| Formula | Symmetry | Method | Remark | Result |
|---|---|---|---|---|
| tetragonal Ba2SrIn | #123 | DFT (PBEsol) | without LO-TO splitting | highest zone-center phonon frequency 93 cm⁻¹ |
| NiCuAl2 | I-4m2 | EAM (force field) | doubtful: it relaxed to a cell whose proportions differ from the given one's by over 8%; without LO-TO splitting | highest zone-center phonon frequency 304 cm⁻¹ |
| tetragonal HfTaInAl | #99 | r2SCAN meta-GGA | - | density 11.03 g/cm³; mean distance to the nearest neighbour 2.887 Å; lattice constant a 2.975 Å; lattice constant c 8.524 Å; mean distance from the Ta site to its 12 nearest neighbours 2.962 Å |
| tetragonal chromium(II) oxide | #131 | DFT (PBEsol) | not the ground state | lowest optical phonon at the zone centre (negative if imaginary) 202.2 cm⁻¹ |